Computed values

crystal  symmetry  system  method  remark  result
chalcopyrite CuTlSe2  -  (110) surface plane, 4.1 Å thick film  HSEsol  -  computed Eg 0.90 eV
TiFeSb  #216  (110) surface plane, 8.3 Å thick film  BLYP  doubtful: it includes the strain energy of another functional's geometry  surface energy γ 1.14 J m-2